Simulation summary

1. CdMg2O3 (space group I-4m2), neutral Mg vacancy, 30-atom cell: GGA-PBE net spin magnetic moment per cell 2 μ_B, highest spin moment of any atom 0.366 μ_B
2. trigonal GeSi<sub>5</sub> (space group P-3m1), Bi substitutional on Ge (Bi<sub>Ge</sub>), 1 out of 8: RPBE (remark: doubtful) net spin magnetic moment per cell 0.000 μ_B, highest spin moment of any atom 0.000 μ_B
3. cubic zinc oxide (space group F-43m), neutral Zn-site vacancy (V<sub>Zn</sub>), 32-atom supercell: GGA-PBE (remark: doubtful: the moment doesn't fit the electron count, so bands are partly filled on this k-mesh) net spin magnetic moment per cell 1.414 μ_B, highest spin moment of any atom 0.167 μ_B
4. zinc-blende GaP (space group F-43m), neutral Ga vacancy, 32-atom cell: GGA-PBEsol (remark: doubtful: the moment doesn't fit the electron count, so bands are partly filled on this k-mesh) net spin magnetic moment per cell 1.889 μ_B, highest spin moment of any atom 0.163 μ_B